Calculated properties

BiTe (Fm-3m), +1.5% biaxial strain in the (001) plane; PET-OMat-S (machine-learned potential); energy difference ΔE with respect to the unstrained lattice 3.505 meV per atom; direction-averaged in-plane stress σip (positive for tension) 0.952 GPa
trigonal Ti2ZrSe5Te (P3m1), biaxially strained by -3% in the (0001) plane; rev-vdW-DF2; DOS within ~0.2 eV of EF 0.355 states/eV per atom; energy difference ΔE with respect to the unstrained lattice 16.82 meV per atom; direction-averaged in-plane stress σip (positive for tension) -3.965 GPa
double perovskite strontium copper tungstate, (100) plane strained biaxially by +1.5%, remaining dimensions unchanged; r2SCAN; DOS within ~0.2 eV of EF 0.293 states/eV per atom; energy difference ΔE with respect to the unstrained lattice 4.768 meV per atom; direction-averaged in-plane stress σip (positive for tension) 4.320 GPa
triclinic Ca2Se3 (P-1); PET-OMAD-S (machine-learned potential); B0 45 GPa
NaNbTe2 (P-6m2); HISS+SOC; frequency of the lowest Γ-point optical mode (negative values denote imaginary frequencies) 108.4 cm⁻¹
V3B2 (P4/mbm), -0.8% biaxial strain in the (001) plane; vdW-DF-cx; DOS within ~0.2 eV of EF 0.354 states/eV per atom
orthorhombic Li2Al2SeS3 (Fmm2), ordered P1 structure with 67% unlike-atom pairs; r2SCAN; cell volume per atom 20.2 Å³ per atom
monoclinic Ni2VPO7 (Cm), spin spiral, turn angle 120°; HSE06; total magnetic moment per atom 0.00 μB/atom
monoclinic PdHF6 (C2/m), (001) plane strained biaxially by +1.5%, remaining dimensions unchanged; rev-vdW-DF2; calculated bandgap 0.00 eV
rhombohedral Fe6InSi (R-3m); r2SCAN; total magnetic moment per atom 1.87 μB/atom
rhombohedral BaGa2B2S7 (R32); SCAN0; calculated bandgap 3.82 eV
MnCr6Al6 (Immm); SCAN; DOS within ~0.4 eV of EF 0.650 states/eV per atom; maximum site-projected spin moment 3.824 μ_B
cubic Nb6GeSb (Pm-3); RPA@r²SCAN; enthalpy of formation -0.34 eV/atom
TiMo2Se6 (P3m1), +5.4% shear strain between [1-100] and [11-20]; HSE06+D3(BJ); DOS within ~0.2 eV of EF 0.048 states/eV per atom
tetragonal germanium diselenide (GeSe2) (I-42d), at p = 2 GPa; r2SCAN; calculated direct band gap 2.157 eV [expt.: GeSe2 (P21/c) at ambient pressure: band gap = 2.5 eV (crystalline)]
triclinic Li2HgSnS2Te2 (P1); r2SCAN; cell volume per atom 28.4 Å³ per atom